Calculated properties

Ni3Pt3Ge4 [Amm2]
functional: DFT-r2SCAN
density of states within about 0.4 eV of the Fermi level: 0.396 states/eV per atom

NiMgP [P4/nmm], Al on the Mg site (Al(Mg)), 1 in 16
functional: rev-vdW-DF2
remark: doubtful: it includes the strain energy of another functional's geometry
substitution energy: 0.51 eV

CdPb2SSe2 [Imm2], neutral Pb vacancy (V(Pb)) (site 1 of 2), 30-atom cell
functional: DFT-r2SCAN
mean outward shift of the defect site's first shell of neighbours: 0.091 Å
largest shift of a host atom: 0.256 Å

CrMoC2 [P-3m1], neutral Cr vacancy (V(Cr)) (site 2 of 2), 32-atom cell
functional: HISS
density of states within about 0.4 eV of the Fermi level: 0.349 states/eV per atom